compound, symmetry, system, method, remark, result
"aminated monoclinic HfO2(001) slab with 3.8 NH2 and 3.8 OH per nm², both in bridge sites", -, "P atom (bonded to 3 H, and to Hf of the surface) of intact adsorbed PH3, surface concentration Γ = 0.95 nm⁻²", r2SCAN+rVV10, "the surface is metastable, as it has a lower form", shortest P-H bond distance 1.41 Å; longest P–H bond length 1.42 Å; bond length between adsorbate P and surface Hf 2.98 Å; vertical position with respect to the top non-H surface atom prior to adsorption 1.4 Å
bare β-Ga2O3(010), -, "ordered monolayer of the phosphonic acid C12H27O3P (R-PO(OH)2 → RPO3H* + H*, R = dodecyl, H* on a surface anion), 4.37 molecules per nm², 3 per cell", rev-vdW-DF2, "not checked against measurements; the uncoated surface has a lower, rebuilt form; protons moved, so the layer isn't quite the equation's product", monolayer formation energy per molecule from the uncoated substrate and the vapor (negative values favorable) -4.11 eV; energy change per unit area on reaction of the gas with the uncoated surface (negative if energy is released) -17.9 eV/nm²
amorphous InGaZnO4 cooled from the melt at 3 K/ps, -, "O atom (bonded to 2 In, 1 Ga and 1 Zn at 1.92 to 2.18 Å), no defects, quench #6", LAK on r2SCAN geometries, such values missed their lab check; a learned potential made the glass, C_Q (e²qQ/h) of ¹⁷O 1.63 MHz
m-ZrO2, -, "N interstitial defect (N_i), net magnetization 1 μB (q = +2), 0 μB (q = +1)", HSE06, "other motions may carry the capture; such barriers missed their lab check, and real ones can be far lower", Marcus barrier for conduction-band electron capture by the +2 charge state 0.21 eV
an extra Y atom in amorphous W2C, -, "relaxed from the largest voids, mean over sites", PBEsol on r2SCAN geometries, not checked against measurements; a learned potential made the glass, formation energy in the Y-rich limit (bulk Y reference) 0.16 eV
nitrided SiO2 on (001) silicon, -, N atom (bonded to 3 Si at 1.73 to 1.77 Å; 2.8 Å from the defect's centre; 0.3 Å into the amorphous SiO2 from the interface) at a regular Si-Si bond with added S (charge 0; 0.9 Å into the Si from the interface) in a stack, HSE06 ΔSCF, atoms' shifts narrowly missed their lab check; one small model of the interface, Si-VBM-referenced N 1s binding energy Eb with single-line calibration to experiment 397.03 eV
bare (110) surface of rutile TiO2, -, "surface O atom (bonded to H and 2 Ti; level with the adsorbate-free surface's top heavy atom) beside the adsorbed product of the step H2 → H* + H* (H2 dissociates at a bond to H), surface concentration Γ = 0.87 nm⁻²", r2SCAN ΔSCF on r2SCAN+rVV10 geometries, the product may have lower forms, "EB(O 1s) (adsorbate-free surface E_vac = 0, calibrated to one experimental line) 537.21 eV; XPS chemical shift of O 1s from the substrate component 1.15 eV; initial-state part of BE(O 1s) − BE(substrate O 1s) -0.06 eV; screening component of the substrate-referenced oxygen 1s binding-energy shift 1.21 eV"
rhombohedral LaAlO3, -, "N-vacancy pair (N_O–V_Al), charge +2, atom: Al with 5 O at 1.78 to 1.88 Å, 3.6 Å from the defect", HSE06 ΔSCF on r2SCAN geometries, "such values missed their lab check, which had only other elements", Al 2p core-level shift relative to the perfect crystal 0.47 eV
BN, F-43m, "C at the N position (C_N), net magnetization 0 μB (q = +1), 1 μB (q = 0)", HSE06, "from an extrapolated curve; such barriers missed their lab check, and real ones can be far lower", "classical hole capture barrier at charge 0 from the configuration coordinate diagram 0.06 eV; nonradiative hole capture barrier in the Marcus approximation, charge state 0 before capture 0.08 eV"
argon at the Σ7 (321)[-111] symmetric tilt grain boundary in body-centered cubic molybdenum, -, one solute per 0.93 nm² of boundary area, r2SCAN, not checked against measurements, "solute segregation energy at the fracture surface, lowest-energy site of both surfaces, relative to a substitutional site in bulk Mo (negative means attraction to the surface) -8.57 eV"
a-SiO2 surface at a coverage of 4.1 OH/nm², -, "band of the rock of CH3 bonded to C (2 modes per cell) at the reacting site after the step O-H* + SiMe3(NEt2) → O-SiMe2(NEt2)* + CH4, supercell cross-section 1.5 nm²", r2SCAN+rVV10, "such values missed their lab check in r2SCAN+rVV10; one small patch, and a learned potential made the glass; the product may have lower forms", lowest harmonic frequency in the band 1104 1/cm; harmonic wavenumber of the highest mode in the band 1113 1/cm
a Si vacancy with added 3 H near the interface of SiO2 on Si0.75Ge0.25(001) strained to Si, -, 3.5 Å into the Si0.75Ge0.25 from interface 1, HSE06, one site in one model; a nearby site is lower; a lower state of another sort isn't counted; includes a wider rearrangement of the stack; not checked against measurements, "total binding energy with respect to 3 isolated H atoms (positive = stable), with the charge state held at 0 9.01 eV; total binding energy with respect to 3 isolated H atoms (positive = stable), with the charge state held at -1 8.89 eV; E_bind (positive = bound) referenced to 3 H atoms in vacuum, EF = EV of Si0.75Ge0.25 9.01 eV; energy released on binding 3 free H atoms, EF at mid-gap of Si0.75Ge0.25 8.98 eV"